{"compound": "zinc blende lead telluride", "space_group": "F-43m", "observed": "PbTe (Fm-3m): band gap = 0.3 eV (approximate)", "method": "LDA", "calculated band gap [eV]": 0.29}
{"compound": "NiGe2P3", "space_group": "Cm", "system": "on the lattice of NiSi2P3", "method": "r²SCAN", "calculated band gap [eV]": 0.00}
{"compound": "cubic SnCu4Sc", "space_group": "F-43m", "method": "HSE", "calculated band gap [eV]": 0.00}
{"compound": "CdZnTe2", "space_group": "P3m1", "method": "MS2", "calculated band gap [eV]": 0.97}
{"compound": "rhombohedral Zn4Mg3Se7", "space_group": "R3m", "method": "LDA", "calculated band gap [eV]": 1.27}
{"compound": "monoclinic Au2In3Sb5", "space_group": "C2/m", "method": "TM", "calculated band gap [eV]": 0.00}
{"compound": "tetragonal CoPt7", "space_group": "I4/mmm", "system": "at the lattice parameters of Rh7Co", "method": "LDA", "calculated band gap [eV]": 0.00}
{"compound": "hexagonal cadmium oxide (CdO)", "space_group": "P63mc", "system": "at 4 GPa", "observed": "CdO (rock-salt, Fm-3m) at ambient pressure: band gap = 0.8 eV (298 K, indirect)", "method": "r²SCAN", "remark": "doubtful: so small a gap may close between the k-points", "calculated band gap [eV]": 0.08}
{"compound": "orthorhombic SnCoMn", "space_group": "Cmcm", "method": "HSE", "remark": "doubtful: it relaxed to a cell whose proportions differ from the given one's by over 8%", "calculated band gap [eV]": 0.00}
{"compound": "Mg2In3", "space_group": "R-3m", "method": "TPSS", "calculated band gap [eV]": 0.00}
{"compound": "AlB2-type tantalum diboride", "observed": "band gap = 0 eV (metallic, no gap)", "method": "PBEsol+SOC", "calculated band gap [eV]": 0.00}
{"compound": "rhombohedral silver cyanide (AgCN)", "space_group": "R3m", "system": "+1% (11-20) biaxial strain, out-of-plane dimension fixed", "method": "GW (G₀W₀@PBEsol)", "calculated band gap [eV]": 5.69}